DFT results

CoAuCu (P3m1), +3% biaxial strain in the (11-20) plane; r2SCAN; perpendicular strain ε⊥ along the (11-20) normal -2.371 %
NiAs-type PtSn (P63/mmc), +0.8% biaxial strain in the (11-20) plane; r2SCAN; perpendicular strain ε⊥ along the (11-20) normal -0.971 %